Crystal; Space group; Method; ΔE_mix vs. C2/m MgZnGeO4 and C2/m MgZnSiO4 [meV atom⁻¹]
Mg2Zn2SiGeO8; Cm, #8; DFT (r2SCAN); 0.729